1. TlBa2YCu2O7 [P4/mmm]: r²SCAN+U E_f -2.13 eV/atom
2. IrRhTa [P6₃/mmc]: DFT-r2SCAN mean Ta Bader volume 11.9 Å³, mean Rh Bader volume 15.7 Å³, mean Ir Bader volume 18.0 Å³
3. Ga₄ZnPt₂ [R3̄m]: DFT-r2SCAN wavelength of the reflectance dip 430 nm, reflectance at the dip 47 %
4. In₂PoSe₂ [I4₁md]: r²SCAN+rVV10 selenium electric field gradient (Vzz) -6.51 ×10²¹ V/m², η of the EFG at Se 0.35
5. RbBrCl₆ [C2/m]: DFT-HSE06 computed band gap 3.17 eV
6. Y₂CaGeC [P4/mmm]: DFT-r2SCAN calcium electric field gradient (Vzz) -10.3 ×10²¹ V/m², η of the EFG at Ca 0.00, abs(CQ) for Ca 10.1 MHz, highest-frequency Ca NQR line 2.17 MHz, yttrium electric field gradient (Vzz) -27.8 ×10²¹ V/m², η of the EFG at Y 0.02
7. SiOF2 [Pnna]: r²SCAN+rVV10 n(Si 3p) per atom summed over filled states 0.8, mean energy of the filled silicon 3p states measured from the valence band edge -3.99 eV, n(O 2p) per atom summed over filled states 5.2, mean energy of the filled oxygen 2p states measured from the valence band edge -2.25 eV, n(F 2p) per atom summed over filled states 5.6, mean energy of the filled fluorine 2p states measured from the valence band edge -2.86 eV
8. C₈H₁₂O₄S [P2₁]: r²SCAN+rVV10 me* 6.10 m_0
9. Au₅Pd₂La₄ [P2/m]: DFT-r2SCAN mean La Bader volume 21.7 Å³, mean Pd Bader volume 22.6 Å³, mean Au Bader volume 27.8 Å³
10. K2PdPo2 [Immm]: r²SCAN+rVV10 mean K Bader volume 23.2 Å³, mean Pd Bader volume 27.4 Å³, mean Po Bader volume 48.3 Å³
11. Ga₂Cr₅Ti [P4̄m2]: DFT-r2SCAN Ti local moment -0.78 μB, Ga local moment -0.04 μB
12. C12H8MnN6O5 [P-1]: r²SCAN+rVV10 Pugh ratio (K/G) 2.15, longitudinal sound velocity 5.19 km/s, transverse elastic wave velocity vt 2.78 km/s, Debye-averaged speed of sound 3.11 km/s, Debye temperature θD 432 K, κ_min 1.3 W m-1 K-1
13. V₅NbSb₂ [P4̄m2]: DFT-r2SCAN DOS(EF) (with SOC) 0.40 per eV per atom
14. Pt₉Ti₂Mg [P4/mmm]: DFT-r2SCAN E_f -0.87 eV/atom
15. PuAuRbSe₃ [Cmcm]: r²SCAN+rVV10 hole eff. mass (c direction) 0.77 m_0, effective hole mass parallel to a 3.6 m_0
16. VSrKO₄ [P2₁2₁2₁]: DFT-r2SCAN me* 16.00 m_0